Calculated properties

* 4H-SiC (space group P63mc), Tc on Si's site, on the quasi-cubic site of Si, net spin 2 μB at charge +1 and 1 μB at charge 0: HISS generalized coordinate change ΔQ, charge states +1/0 0.69 amu^½ Å, max. atomic displacement, +1/0 0.05 angstrom
* monoclinic hafnium(IV) oxide (space group P21/c), hafnium-site iridium (Ir_Hf), total magnetic moment 1 μB for q = -4 and 0 μB for q = -5, metastable configuration at q = -5: r2SCAN (remark: one charge is never the lowest (negative U); an unsure charge correction) generalized coordinate change ΔQ, charge states -4/-5 4.51 amu^½ Å, max. atomic displacement, -4/-5 0.26 angstrom
* beta-trisilicon tetranitride, silicon-site lead (Pb_Si), spin magnetic moments of 1 and 0 μB in charge states -1 and -2, respectively: r2SCAN (remark: one charge is never the lowest (negative U); it has rearranged away from the named sites) generalized coordinate change ΔQ, charge states -1/-2 26.75 amu^½ Å, max. atomic displacement, -1/-2 1.79 angstrom